Computed values

| Crystal | Symmetry | System | Theory | Remark | Result |
|---|---|---|---|---|---|
| Ti₅NbCo₄ | P4/mmm, #123 | - | PBEsol | - | bulk modulus 158 GPa |
| PtNi₂ | I4₁/amd, #141 | (001) surface plane, thickness t = 5.5 Å | PBEsol | - | γ_surf 2.28 J/m2 |
| Bi₂Sb₄S₄Te₅ | Cm, #8 | sheet, 2 ML | r2SCAN+rVV10 | - | valence band maximum below the vacuum level 5.12 eV |
| VCo₇ | Fm3̄m, #225 | neutral vanadium on the Co site (next to 12 Co), periodic cell with 32 atoms | r2SCAN+rVV10 | doubtful | average DOS within approximately ±0.4 eV of the Fermi level 0.830 states/eV per atom; spin polarization near EF -74.73 %; net spin magnetisation per cell 32.12 μ_B; maximum atom-resolved spin moment 2.061 μ_B |
| YScGa | P4/nmm, #129 | (100) surface plane, thickness t = 12.7 Å | PET-MAD-S 1.6 (machine-learned potential) | - | γ_surf 1.29 J/m2 |
| NbTi₅C₆ | C2/m, #12 | - | r2SCAN | - | atomic volume 10.3 Å3/atom |
| MnCo3Ni6 | P21/m | - | PET-OMat-S (machine-learned potential) | - | heat of formation -0.02 eV per atom |
| Cr₃Pd₂ | - | (110) film, ≈8 Å thick, Cr → V substitution at the outermost Cr sites | HSE06 | - | calculated Eg 0.00 eV |
| MgGa6Al | P4/mmm | Sn substituting for Ga (next to 8 Ga and 4 Mg), 16.7% Sn | rSCAN | - | average DOS within approximately ±0.4 eV of the Fermi level 0.372 states/eV per atom |
| ScCl₂Br | C2/m, #12 | - | PET-MAD-S 1.6+D3(BJ) (machine-learned potential) | - | modulus of rigidity (Hill average) 5.84 GPa; Hill Young's modulus EH 15.51 GPa; VRH Poisson's ratio 0.329 |
| K₂NbRuO₆ | Fm3̄m, #225 | neutral C interstitial (Cᵢ), 30-site supercell, all Δμ = 0 relative to the elemental phases | HSE06 | doubtful: it includes the strain energy of another functional's geometry | ΔEf 0.65 eV |
| CoAuIn₃ | P3m1, #156 | (112̄0) surface plane, thickness t = 9.0 Å | PET-OMat-S (machine-learned potential) | - | γ_surf 0.64 J/m2 |
| ZrPd₅Zn₄ | P4/mmm, #123 | substitutional In impurity at the Zn site (InZn) (site 2 of 2), sublattice concentration 1/16 | r2SCAN | - | average DOS within approximately ±0.4 eV of the Fermi level 0.425 states/eV per atom |
| Ta₂Nb₅ | R3̄m, #166 | (0001) surface plane, thickness t = 6.6 Å | LDA | - | calculated Eg 0.00 eV |
| Sr₂Ti₃O₈ | C2/m, #12 | substitutional Ta impurity at the Ti site (TaTi) (site 2 of 2), sublattice concentration 1/6 | PBEsol | - | net spin magnetisation per cell 0.966 μ_B; maximum atom-resolved spin moment 0.181 μ_B |
| La₃Pd₆Zn₂Al | P3̄m1, #164 | - | r2SCAN | - | atomic volume 20.7 Å3/atom |